Crystal	Method	Lattice constant a [Å]	Density [g/cm³]	Mean distance to the nearest neighbour [Å]	Shortest distance from Ta to another atom [Å]	experiment
α-tantalum	r²SCAN	3.308	16.60	2.865	2.865	a = 3.298 Å (bcc, 298 K, X-ray diffraction), density 16.6 g/cm³ (cubic)